## TiTa2NbC4 (space group P4/mmm)
DFT (PBEsol) results
lowest zone-centre optic mode frequency (negative when imaginary): 116.1 1/cm

## HfZr2TiN4 (space group P-6m2)
DFT (PBEsol) results
lowest zone-centre optic mode frequency (negative when imaginary): 118.3 1/cm

## SrSc2In3 (space group P4/mmm)
MACE-MPA-0 (machine-learned potential) results
lowest zone-centre optic mode frequency (negative when imaginary): 62.87 1/cm

## AsSeCl (space group P2_1/m)
rev-vdW-DF2 results
lowest zone-centre optic mode frequency (negative when imaginary): 65.14 1/cm

## WPt12 (space group Im-3)
EAM (force field) results
lowest zone-centre optic mode frequency (negative when imaginary): 54.39 1/cm

## Mg2Ni3As (space group P6_3/mmc)
DFT (PBEsol) results
lowest zone-centre optic mode frequency (negative when imaginary): 113.2 1/cm

## NbSe2IBr (space group P-1)
rVV10 results
lowest zone-centre optic mode frequency (negative when imaginary): 52.87 1/cm

## VAl5 (space group P6_322)
MACE-MPA-0 (machine-learned potential) results
lowest zone-centre optic mode frequency (negative when imaginary): 127.3 1/cm

## Sr2MgAg (space group P4/mmm)
PET-OMat-S (machine-learned potential) results
lowest zone-centre optic mode frequency (negative when imaginary): 66.37 1/cm

## HfTiZnGa (space group I-4m2)
DFT (PBEsol) results
lowest zone-centre optic mode frequency (negative when imaginary): 155.5 1/cm

## InSiTe3 (space group C2/m)
rVV10 results
lowest zone-centre optic mode frequency (negative when imaginary): 31.24 1/cm

## Ba2SrCl6 (space group Immm)
PET-OMat-S (machine-learned potential) results
lowest zone-centre optic mode frequency (negative when imaginary): 57.63 1/cm

## FePdNi (space group I4mm)
PET-OMat-S (machine-learned potential) results
lowest zone-centre optic mode frequency (negative when imaginary): 132.5 1/cm

## CaPdSeO6 (space group P312)
MACE-MPA-0 (machine-learned potential) results
lowest zone-centre optic mode frequency (negative when imaginary): 160.0 1/cm

## Cs2MoOBr5 (space group I4mm)
PET-OMat-S+D3(BJ) (machine-learned potential) results
lowest zone-centre optic mode frequency (negative when imaginary): 19.30 1/cm

## FrRbCu2Te2 (space group Cm)
DFT (PBEsol) results
lowest zone-centre optic mode frequency (negative when imaginary): 31.80 1/cm

## La3Bi2Se (space group P-3m1)
PET-OMat-S (machine-learned potential) results
lowest zone-centre optic mode frequency (negative when imaginary): 59.69 1/cm

## Co5Cu (space group P-6m2)
MACE-MPA-0 (machine-learned potential) results
lowest zone-centre optic mode frequency (negative when imaginary): 68.10 1/cm

## Ta4WMn5 (space group P4/mmm)
DFT (PBEsol) results
lowest zone-centre optic mode frequency (negative when imaginary): 54.56 1/cm

## Sr4CaZn (space group P4/mmm)
PET-MAD-S 1.6 (machine-learned potential) results
lowest zone-centre optic mode frequency (negative when imaginary): 38.72 1/cm

## Hf2VCN2 (space group P3m1)
MACE-MPA-0 (machine-learned potential) results
lowest zone-centre optic mode frequency (negative when imaginary): 82.84 1/cm

## Sc3Sb2Te (space group C2/m)
PET-MAD-S 1.6 (machine-learned potential) results
lowest zone-centre optic mode frequency (negative when imaginary): 58.41 1/cm

## BaCo6As4 (space group I4/mmm)
DFT (PBEsol) results
lowest zone-centre optic mode frequency (negative when imaginary): 76.70 1/cm

## CuGaSTe (space group Cc)
DFT (PBEsol) results
lowest zone-centre optic mode frequency (negative when imaginary): 66.43 1/cm

## Y3Zn2Si4 (space group C2/m)
PET-OMat-S (machine-learned potential) results
lowest zone-centre optic mode frequency (negative when imaginary): 82.00 1/cm

## HfTi2C (space group Cmmm)
DFT (PBEsol) results
lowest zone-centre optic mode frequency (negative when imaginary): 145.5 1/cm

## LaScPd2 (space group P4/mmm)
MACE-MPA-0 (machine-learned potential) results
lowest zone-centre optic mode frequency (negative when imaginary): 56.62 1/cm

## MgLaZnIn (space group F-43m)
MACE-MPA-0 (machine-learned potential) results
lowest zone-centre optic mode frequency (negative when imaginary): 93.38 1/cm

## Pd2Au5Ag2 (space group C2/m)
DFT (PBEsol) results
lowest zone-centre optic mode frequency (negative when imaginary): 58.96 1/cm

## YMn2PN (space group Cmcm)
PET-OMat-S (machine-learned potential) results
lowest zone-centre optic mode frequency (negative when imaginary): 143.5 1/cm

## TaPtAl (space group F-43m)
EAM (force field) results
lowest zone-centre optic mode frequency (negative when imaginary): 120.6 1/cm

## Sc4TiN5 (space group I4/mmm)
DFT (PBEsol) results
lowest zone-centre optic mode frequency (negative when imaginary): 164.4 1/cm